Calculated properties

[r²SCAN] cubic Rb₃Bi, (110) facet, t_film = 15.8 Å: ionization potential = 2.55 eV
[r2SCAN+rVV10] RbMgCrBr₆ (rubidium magnesium chromium bromide) (P312, No. 149), (112̄0) facet, t_film = 10.0 Å: ionization potential = 6.85 eV